Calculated properties

At the scalar-relativistic LDA level, a two-atom system of uncharged I and Ta in free space (most stable electronic state found, E = 0 for the dissociated atoms) (remark: not checked against measurements) shows an interatomic potential at 0.4 Å of 8349.2 eV, an interatomic potential at 0.45 Å of 5759.3 eV, an interatomic potential at 0.5 Å of 4105.9 eV, an interatomic potential at 0.6 Å of 2239.8 eV, an interatomic potential at 0.7 Å of 1277.3 eV and an interatomic potential at 0.8 Å of 753.7 eV.
At the scalar-relativistic CCSD(T) level, a two-atom system of uncharged Y and Nb in free space (most stable electronic state found, E = 0 for the dissociated atoms) (remark: not checked against measurements; less sure, as one determinant describes the pair poorly) shows an interatomic potential at 1.8 Å of 2.099 eV and an interatomic potential at 2.2 Å of -1.812 eV.
At the scalar-relativistic CCSD(T) level, a two-atom system of uncharged Ti and Mo in free space (most stable electronic state found, E = 0 for the dissociated atoms) (remark: not checked against measurements) shows an interatomic potential at 0.35 Å of 4306.9 eV, an interatomic potential at 0.4 Å of 2983.8 eV, an interatomic potential at 0.45 Å of 2142.6 eV, an interatomic potential at 0.5 Å of 1575.3 eV, an interatomic potential at 0.6 Å of 897.0 eV and an interatomic potential at 0.7 Å of 525.0 eV.
At the scalar-relativistic CCSD(T) level, a two-atom system of uncharged Fe and Tc in free space (most stable electronic state found, E = 0 for the dissociated atoms) (remark: not checked against measurements) shows an interatomic potential at 0.7 Å of 531.6 eV, an interatomic potential at 0.8 Å of 295.0 eV, an interatomic potential at 0.9 Å of 169.7 eV, an interatomic potential at 1 Å of 99.42 eV, an interatomic potential at 1.1 Å of 58.09 eV and an interatomic potential at 1.2 Å of 33.12 eV.